First-principles data

nickel silicide Ni2Si [Pnma], Ge_Si by r²SCAN => net Bader charge of germanium 0.17 e, atomic magnetic moment of germanium 0 Bohr magnetons, defect relaxation volume 2.7 Å3, shortest germanium-nickel distance 2.33 angstrom
diamond-cubic Ge, nearest-neighbor Al_Ge–S_Ge pair, expt. lattice, Q = +1 by r²SCAN => q_Bader(Ge) at 3.1 Å from the defect centre (mean of 3 atoms, lower-valued of 2 distinct sets there) -0.49 e, mean net Bader charge of 3 germanium atoms located 3.1 Å from the center of the defect (algebraically higher of 2 site types there) 0.21 e, avg. Bader charge (7 Ge sites, 4.2 Å from defect center) 0.00 e, avg. Bader charge (3 Ge sites, 5.0 Å from defect center) 0.00 e